DFT results

interface between amorphous In₀.₆Si₀.₄O₁.₄₆N₀.₁₆ and 4H-SiC / DFT-r2SCAN (remark: a learned potential made the glass) / insulator's optical permittivity: 3.514
Sc₆PtGa₅ (Cmmm) / DFT-r2SCAN / field gradient Vzz (Pt): -4.36 ×10²¹ V/m² / field gradient's asymmetry (Pt): 0.04
PdPt3Au (C2/m) / DFT-r2SCAN / quadrupole coupling size (Au): 72.3 MHz / highest NQR line (Au): 36.3 MHz
RhSi (Pnma) / DFT-r2SCAN / thermal expansion at 300 K (b): 19.8 ppm/K / thermal expansion at 300 K (c): -0.7 ppm/K
diopside (CaMgSi₂O₆), point defect V_Si / DFT-HSE06 / transition level above valence band (+2/+1): 0.32 eV
27H-SiC / DFT-r2SCAN (remark: signs depend on the cell's orientation) / Pockels coefficient (r51): 0.29 pm/V / Pockels coefficient (r13): 0.29 pm/V / Pockels coefficient (r33): -0.24 pm/V / Pockels coefficient (r22): 0.05 pm/V
Sb4SiTe7 (P-3m1) / HSE06 with spin–orbit coupling / undoped conductivity over relaxation time (a, 900 K): 3.4 ×10¹⁸ per Ω m s / undoped conductivity over relaxation time (c, 300 K): 0.014 ×10¹⁸ per Ω m s / undoped conductivity over relaxation time (c, 600 K): 0.20 ×10¹⁸ per Ω m s
AlSe (P6₃/mmc), holes / r2SCAN with spin–orbit coupling / Seebeck coefficient at 300 K (doping 1e+21 per cm³): 32 μV/K
RbCoVSe3 (P21/m) / DFT-r2SCAN / Neel temperature: 218 K / mean field temperature: 567 K / fastest magnon speed: 49 km/s
CaCo₂In₅ (Immm) / DFT-r2SCAN / field gradient Vzz (Ca): 1.98 ×10²¹ V/m² / field gradient's asymmetry (Ca): 0.06 / quadrupole coupling size (Ca): 1.96 MHz / highest NQR line (Ca): 0.419 MHz / field gradient Vzz (Co): -2.97 ×10²¹ V/m² / field gradient's asymmetry (Co): 0.99
CuFe₂(AsO₄)₂(OH)₂ (P-1), at a temperature of 300 K / r2SCAN+U / lattice thermal conductivity: 5.3 W/(m K) / isotopically pure lattice thermal conductivity: 5.3 W/(m K) / lattice thermal diffusivity: 2.1 mm²/s / heat capacity weighted anharmonic linewidth percent of frequency: 2.1
Cu₃TaS₄(110) (P-43m) on top of CaNb₂O₆(010) (Pbcn) / r2SCAN+rVV10 / work of separation: 0.63 J/m² / interface dipole: 2.39 eV
LuTa₃O₉ (P2₁/m), holes / r2SCAN with spin–orbit coupling / highest power factor over relaxation time (300 K): 27 ×10¹⁰ W/(m K² s)
wurtzite ZnO (P63mc), Al on Zn's site / r2SCAN with HSE06 band edges (remark: further charges may be stable) / transition level above valence band (+1/0): 2.49 eV [measured: ZnO (wurtzite, P63mc): defect level below the conduction band 51.6 meV (for Al, 4.2 K, shallow donor, Zn site)]
Cu₂HgGeTe₂Se₂ (C2) / r2SCAN+rVV10 / rms displacement along one axis at 298 K (Cu): 0.136 Å / rms displacement along one axis at 298 K (Hg): 0.153 Å / rms displacement along one axis at 298 K (Ge): 0.102 Å / rms displacement along one axis at 298 K (Te): 0.109 Å / rms displacement along one axis at 298 K (Se): 0.110 Å
BaScPd (P4/nmm) / DFT-r2SCAN / plasma frequency: 1.81 eV / rms Fermi velocity: 2.67 ×10⁵ m/s / resistivity times mean free path: 44.0 ×10⁻¹⁶ Ω m² / lowest plasma frequency: 1.07 eV / highest plasma frequency: 2.08 eV / resistivity times mean free path along best axis: 34.7 ×10⁻¹⁶ Ω m²
Ba2AuGa2 (C2/c), 197Au Mössbauer spectrum / DFT-r2SCAN / quadrupole splitting (Au): 2.29 mm/s / field gradient Vzz (Au): 20.0 ×10²¹ V/m² / field gradient's asymmetry (Au): 0.69
Sr2InTaO6 (I4/m), electrons / HSE06 with spin–orbit coupling / highest power factor over relaxation time (300 K): 6.0 ×10¹⁰ W/(m K² s) / highest power factor over relaxation time (600 K): 15 ×10¹⁰ W/(m K² s) / highest power factor over relaxation time (900 K): 24 ×10¹⁰ W/(m K² s)
Ca₂Sc₂Si₂O (I4/mmm), electrons / HSE06 with spin–orbit coupling / Seebeck coefficient at 300 K (doping 1e+18 per cm³): -19 μV/K / Seebeck coefficient at 300 K (doping 1e+19 per cm³): -22 μV/K / Seebeck coefficient at 300 K (doping 1e+20 per cm³): -39 μV/K / Seebeck coefficient at 300 K (doping 1e+21 per cm³): -19 μV/K
Sr₂MnMoO₆ (I4/m) / r2SCAN+U / rms displacement at 298 K (O, c): 0.099 Å / rms displacement at 298 K (O, perpendicular to c): 0.093 Å
Sn(100)/orthorhombic perovskite-structured YAlO₃(010) stack / r2SCAN+rVV10 (remark: this method failed a lab check: a work of adhesion's change between two substrates) / work of separation: 0.33 J/m² / work of adhesion (at most twice the metal's surface energy): 0.33 J/m² / contact angle: 117 degrees
FeCo2Pt9 (P4/mmm) / r2SCAN with spin–orbit coupling / magnetic anisotropy constant: 0.060 MJ/m³ / magnetic anisotropy energy: 0.022 meV per magnetic atom
CoNi₉Cu₂ (P4/mmm) / r2SCAN with spin–orbit coupling / magnetic anisotropy constant: 0.17 MJ/m³ / magnetic anisotropy energy: 0.014 meV per magnetic atom / magnetic anisotropy field: 0.62 T / magnetic hardness parameter: 0.67
Ba2FePdO6 (Fm-3m) / r2SCAN+U / plasma frequency: 1.18 eV / rms Fermi velocity: 1.24 ×10⁵ m/s / resistivity times mean free path: 45.9 ×10⁻¹⁶ Ω m² / spin polarisation of current: -100 %
perovskite KMgF₃, point defect Fᵢ, at the allowed chemical potentials that minimize its formation energy / r2SCAN with HSE06 band edges / formation energy with Fermi level in mid gap: 0.76 eV
K₄ZnAs₂ (R-3m) / r2SCAN with spin–orbit coupling (remark: The undoped crystal's own electrons and holes change the coefficient by 10 μV/K or more up to 10¹⁸ per cm³ at 900 K, and the second set's often at heavier doping and lower temperature too. Those values hang on the gap, and on giving electrons and holes the same relaxation time. r2SCAN usually makes a gap too narrow. HSE06 gives these bands a gap of 1.41 eV) / undoped conductivity over relaxation time (600 K): 0.00018 ×10¹⁸ per Ω m s
MgCd₇Te₈ (F-43m), point defect Cdᵢ, at the allowed chemical potentials that minimize its formation energy / r2SCAN+rVV10 with HSE06 band edges (remark: further charges may be stable) / formation energy with Fermi level at valence band top (charge +2): -0.88 eV / formation energy with Fermi level at valence band top (charge +1): 0.62 eV / formation energy with Fermi level at valence band top (charge 0): 1.97 eV
Ca2RhPt2 (Immm) / DFT-r2SCAN / field gradient Vzz (Pt): -17.8 ×10²¹ V/m² / field gradient's asymmetry (Pt): 0.86
Ca₃Au₂In (P4/mmm), 197Au Mössbauer spectrum / DFT-r2SCAN / quadrupole splitting (Au): -0.02 mm/s
amorphous Si68H13N12B7 at 2.071 g/cm³ / DFT-r2SCAN (remark: a learned potential made the glass) / static dielectric constant: 14.149
HfGe₂O₆ (C2/c), point defect Al_Hf, at the allowed chemical potentials that minimize its formation energy / r2SCAN with HSE06 band edges / formation energy with Fermi level in mid gap: 0.88 eV
OsCl₄ (Cmmm) / r2SCAN+rVV10 / field gradient Vzz (Os): 4.91 ×10²¹ V/m² / field gradient's asymmetry (Os): 0.42 / quadrupole coupling size (Os): 102 MHz / highest NQR line (Os): 52.5 MHz